DFT results

formula & symmetry & case & experimental value & theory & remark & result \\
\hline
Cu2HgSiSe4 & I-4 & B substituting for Si, 1 in 4 & - & PBEsol & - & lattice constant a 5.564 Å; lattice constant c 11.24 Å; mean distance from the doped site to its 4 nearest neighbours 2.096 Å; change in volume per atom -2.549 % \\
lithium gallium sulfide (LiGaS$_2$) & R3m, no. 160 & neutral vacancy on the Li sublattice, supercell of 28 atoms & - & PBE & - & mean outward shift of the defect site's first shell of neighbours -0.155 Å; largest shift of a host atom 0.216 Å \\
BiSbSeTe2 & R3m & - & - & r2SCAN+D3(BJ) & doubtful: it includes the strain energy of another functional's geometry & formation energy -0.23 eV/atom \\
SnGeTe2 & - & sheet & - & PBE+rVV10L & doubtful & electron affinity 3.60 eV \\
Cr$_2$AgTe$_4$ & I4$_1$/amd, no. 141 & Ag-site Li, 1 of 4 replaced & - & PBEsol & - & lattice constant a 7.963 Å; lattice constant c 11.28 Å; mean distance from the doped site to its 4 nearest neighbours 2.649 Å; change in volume per atom -0.329 % \\
La$_2$GaAl$_2$As & Imm2, no. 44 & neutral As-on-Ga antisite, 30-atom supercell, referenced to the pure elements & - & r2SCAN & - & formation energy -0.22 eV \\
ordered Ge$_{0.75}$Si$_{0.25}$ & Cm, no. 8 & - & - & GFN1-xTB (tight binding) & - & volume 23.7 Å³/atom \\
lonsdaleite-type elemental tin & - & - & Sn (phase not stated): density 7.3 g/cm³ (293 K, higher of two allotrope values) & PBEsol & - & lattice constant a 4.600 Å; lattice constant c 7.555 Å; density 5.695 g/cm³; mean distance to the nearest neighbour 2.819 Å; shortest distance between two atoms other than H 2.819 Å \\
HfZrSe4 & C2/m & - & - & PET-MAD-S 1.6+D3(BJ) (machine-learned potential) & - & volume 25.2 Å³/atom \\
germanium monotelluride (GeTe) & Ibam, no. 72 & isolated sheet, layer count 2 & bulk GeTe (R3m): optical gap 0.8 eV (crystalline, approximate absorption edge, probably Burstein-shifted above the true gap) & rev-vdW-DF2 & doubtful: the gap is so narrow that the bands may be crossed or inverted & calculated band gap 0.08 eV \\
HfZr$_2$Se$_6$ & P-3m1, no. 164 & neutral vacancy on the Hf sublattice, 36-atom supercell, referenced to the pure elements & - & PBE+D3(BJ) & - & formation energy 6.99 eV \\
ordered Mg$_{0.75}$Cd$_{0.25}$(10-10) surface & P6$_3$/mmc, no. 194 & d$_{slab}$ = 10.9 Å & - & revPBE+D3(BJ) & doubtful: it includes the strain energy of another functional's geometry & surface energy 0.98 J/m2 \\